First-principles data

## Cu2Sb-type MnAlGe (P4/nmm), (100) surface, 5.8 Å film
DFT (LDA) results
remark: doubtful: it includes the strain energy of another functional's geometry
surface energy γ: 1.79 J/m2

## Ir3Li (100) surface (Imm2), 6.7 Å film
PET-OMat-S (machine-learned potential) results
surface energy γ: 2.50 J/m2

## Nb2P3Ta (11-20) surface (P-6m2), 10.0 Å film
DFT (r2SCAN) results
surface energy γ: 2.56 J/m2

## MoN2V (10-10) surface (P-3m1), 4.8 Å film
DFT (r2SCAN) results
remark: doubtful: it includes the strain energy of another functional's geometry
surface energy γ: 2.23 J/m2

## rocksalt titanium(IV) carbide (110) surface, 6.1 Å film
DFT-PBE results
surface energy γ: 3.50 J/m2
experiment: TiC (Fm-3m): mean surface energy = 1.19 J/m² (polycrystal)

## Hg3Se2Te2Zn (010) surface (Cm), 8.7 Å film
r2SCAN+rVV10 results
remark: doubtful: it includes the strain energy of another functional's geometry
surface energy γ: 0.27 J/m2

## Ge2NiPd (010) surface (Pmc2_1), 12.0 Å film
DFT-PBEsol results
surface energy γ: 1.69 J/m2

## TaWGe2Si2 (Amm2), (010) surface, 4.6 Å film
DFT (r2SCAN) results
remark: doubtful: it includes the strain energy of another functional's geometry
surface energy γ: 1.89 J/m2

## Ru3Sb (111) surface (Pm-3m), 4.5 Å film
MACE-MPA-0 (machine-learned potential) results
surface energy γ: 1.25 J/m2

## α-caesium chloride (110) surface, 17.3 Å film
revPBE results
remark: doubtful: it includes the strain energy of another functional's geometry
surface energy γ: 0.05 J/m2

## CuNi2Zn (110) surface (Fm-3m), 6.0 Å film
DFT-PBEsol results
surface energy γ: 2.04 J/m2

## AlInN5Sc3 (010) surface (Imm2), 6.7 Å film
DFT-PBEsol results
surface energy γ: 1.13 J/m2

## HfMoN2 (11-20) surface (P-6m2), 7.5 Å film
DFT-PBE results
surface energy γ: 1.41 J/m2

## β-trisilicon tetranitride (0001) surface (P6_3/m), 7.3 Å film
PBE+D3 results
remark: doubtful: it includes the strain energy of another functional's geometry
surface energy γ: 2.92 J/m2
experiment: Si3N4 (phase not stated): mean surface energy = 1.8 J/m² (clean powder)

## ordered CdS0.75Se0.25 (010) surface (Cm), 10.6 Å film
DFT (LDA) results
remark: doubtful: it includes the strain energy of another functional's geometry
surface energy γ: 0.44 J/m2

## rutile (titanium(IV) oxide), (001) surface plane, 14.6 Å film
DFT-PBE results
remark: doubtful: it includes the strain energy of another functional's geometry
surface energy γ: 1.06 J/m2
experiment: TiO2 (rutile, P42/mnm): mean surface energy = 2.2 J/m² (anhydrous surface)

## baddeleyite-type NOTa (001) surface, 7.7 Å film
DFT-PBE results
surface energy γ: 1.53 J/m2

## rutile GeO2 (P42/mnm), (100) surface, 13.3 Å film
DFT-PBEsol results
surface energy γ: 1.11 J/m2

## NaLaTe2 (R-3m), (10-10) surface, 4.0 Å film
DFT-PBEsol results
surface energy γ: 0.55 J/m2

## ordered Sc0.5In0.5N (11-20) surface (R-3m), 9.8 Å film
DFT-PBE results
remark: doubtful: it includes the strain energy of another functional's geometry
surface energy γ: 1.91 J/m2

## calcium difluoride (CaF2) (Pnma), (010) surface plane, 3.6 Å film
DFT-PBE results
surface energy γ: 0.23 J/m2
experiment: CaF2 (Fm-3m): surface energy = 0.45 J/m² (298 K)

## HfN3Zr2 (10-10) surface (P-3m1), 11.1 Å film
vdW-DF-cx results
remark: doubtful: it includes the strain energy of another functional's geometry
surface energy γ: 3.05 J/m2

## AlCu2InO4 (010) surface (C2/m), 6.1 Å film
vdW-DF-C09 results
remark: doubtful: it includes the strain energy of another functional's geometry
surface energy γ: 1.26 J/m2

## Ti3Cu2Al (Pmmn), (010) surface, 12.5 Å film
DFT (r2SCAN) results
remark: doubtful: it includes the strain energy of another functional's geometry
surface energy γ: 2.18 J/m2

## ordered Mg0.5Zn0.5Te (11-20) surface (R3m), 8.8 Å film
DFT-PBEsol results
surface energy γ: 0.32 J/m2

## boron monophosphide (BP) (R-3m), (11-20) surface plane, 8.1 Å film
SevenNet-l3i5 (machine-learned potential) results
surface energy γ: 1.62 J/m2

## Bi2Li9Sb (001) surface (Immm), 21.0 Å film
r2SCAN+D3(BJ) results
surface energy γ: 0.75 J/m2

## ordered Ge0.5Si0.5O2 (110) surface (I4_1md), 4.3 Å film
DFT-PBE results
remark: doubtful: it includes the strain energy of another functional's geometry
surface energy γ: 0.81 J/m2

## Co2GeLa (11-20) surface (R-3m), 6.1 Å film
DFT (r2SCAN) results
surface energy γ: 1.41 J/m2

## Cd3ZnTe4 (Cm), (010) surface, 4.5 Å film
SevenNet-l3i5+D3(BJ) (machine-learned potential) results
surface energy γ: 0.29 J/m2

## hcp elemental lead (0001) surface (P6_3/mmc), 8.7 Å film
EAM (force field) results
surface energy γ: 0.35 J/m2
experiment: Pb (Fm-3m): mean surface energy = 0.56 J/m² (generally measured just below the melting point)

## orthorhombic tungsten monophosphide (001) surface, 9.3 Å film
PET-OMAD-S (machine-learned potential) results
surface energy γ: 2.36 J/m2